Task: estimate the HISS result for Ag substituting for Pt in Pt2CuIn4 (R-3m) (1 in 8).
Answer: near-Fermi-level density of states (DOS, window half-width ≈ 0.4 eV) 0.362 states/eV per atom

Task: estimate the BLYP result for Ag9ZnIn2 (P4/mmm).
Answer: near-Fermi-level density of states (DOS, window half-width ≈ 0.4 eV) 0.298 states/eV per atom